Calculated properties

formula & symmetry & system & functional & remark & specific surface energy [J/m^2] \\
\hline
B8 MgTe & - & (10$\bar{1}$0) face, thickness t = 18.1 Å & r2SCAN meta-GGA & - & 0.48 \\
NaSnN & P6$_{3}$mc & (11$\bar{2}$0) face, thickness t = 10.0 Å & PET-MAD-S 1.6+D3(BJ) (machine-learned potential) & - & 0.99 \\
anti-CdI2-type Ti2O & P-3m1 & (10-10) surface, 15.5 Å film & SevenNet-l3i5 (machine-learned potential) & - & 1.50 \\
MoSi$_{3}$C$_{4}$ & P3m1 & (11$\bar{2}$0) face, thickness t = 7.8 Å & MACE-MPA-0 (machine-learned potential) & - & 2.38 \\
wurtzite CdSe & P63mc & (10-10) surface, 7.6 Å film & PET-MAD-S 1.6 (machine-learned potential) & - & 0.32 \\
FeCo & Pm$\bar{3}$m & (110) face, thickness t = 11.9 Å & GGA-PBEsol & - & 2.61 \\
ScInGa$_{2}$O$_{6}$ & P$\bar{3}$m1 & (10$\bar{1}$0) face, thickness t = 5.7 Å & PBE+rVV10L & doubtful: it includes the strain energy of another functional's geometry & 0.94 \\
Pd2InSb & Pmn21 & (100) surface, 5.9 Å film & GGA-PBE & doubtful: it includes the strain energy of another functional's geometry & 0.96 \\
K2Na3Cl5 & I4/mmm & (100) surface, 8.4 Å film & r2SCAN meta-GGA & - & 0.27 \\
PtNiAl$_{2}$ & Pmmm & (110) face, thickness t = 8.5 Å & r2SCAN meta-GGA & doubtful: it includes the strain energy of another functional's geometry & 1.43 \\
cubic Ag$_{2}$O & - & (111) face, thickness t = 8.2 Å & GGA-PBEsol & - & 0.60 \\
RuCoNiGe$_{6}$ & P3m1 & (11$\bar{2}$0) face, thickness t = 4.1 Å & PET-MAD-S 1.6 (machine-learned potential) & - & 1.06 \\